First-principles data

Calculations on tetragonal Cs2KTiF6 (I4/mmm, tetragonal) with r2SCAN (remark: the magnetic order is undecided) yield a largest atom-resolved magnetic moment of 0.70 μB, a magnetisation μ0M of 0.06 T and an energy gain of the FM state over the most stable alternative spin configuration of 0.0 meV per magnetic atom. With r²SCAN+U, we obtain for monoclinic MnO(SeO4) (C2/c, monoclinic) a largest atom-resolved magnetic moment of 2.31 μB, a magnetisation μ0M of 0.00 T and an energy gain of the FM state over the most stable alternative spin configuration of -63 meV per magnetic atom.